Computed values

DD-PBE0 run on missing oxygen atom in amorphous Ga-Zn oxide with an Ga-to-Zn atomic ratio of 1:5, 150-atom sample no. 6, Fermi level at the conduction band minimum, against ½O2 (remark: a learned potential made the glass; not checked against measurements) finished: formation energy E^f[X^q] of the lowest-energy site, q = +2 = 3.20 eV
HSE06 on r2SCAN geometries run on non-crystalline Ga-Zn oxide of metal composition Ga:Zn = 1:2, O atom (bonded to 1 Ga and 2 Zn; 3.93 Å from the defect) at an O vacancy (charge +2; the missing O was bonded to 1 Ga and 2 Zn; nearest metals Zn at 2.3 Å, Zn at 2.6 Å, Ga at 2.9 Å, Zn at 3.1 Å and Zn at 3.1 Å) (remark: such values missed their lab check; a learned potential made the glass) finished: nuclear quadrupole coupling constant C_Q of ¹⁷O = 4.24 MHz
r2SCAN+rVV10 run on glassy Y2Si2O7, one N2 molecule, at one cell's lowest site, centred 2.23 Å from the nearest atom of the undisturbed glass, closest contact N to O 2.57 Å (remark: not checked against measurements; a learned potential made the glass; bonds of the glass change) finished: binding energy of the dissolved species in the host (free gas as zero, negative if bound) = 0.27 eV, vibrational zero-point contribution to the solution energy E_sol = 0.07 eV
r2SCAN with HSE06 band edges run on Si2CN4 (Aea2), beryllium replacing carbon (BeC) (remark: such peaks were too low in GaN) finished: emission maximum assuming radiative hole capture by a center of charge -2 = 2.26 eV